| Crystal | Space group | Method | V/N [Å³ per atom] |
|---|---|---|---|
| Sr8Mg | I4/mmm | PET-MAD-S 1.6 (machine-learned potential) | 52 |
| AcCuOS | P4/nmm | MACE-MPA-0 (machine-learned potential) | 19 |
| Th$_2$NBiS | I-4m2 | GGA-PBEsol | 24 |
| Nb8In | I4/mmm | r2SCAN meta-GGA | 18 |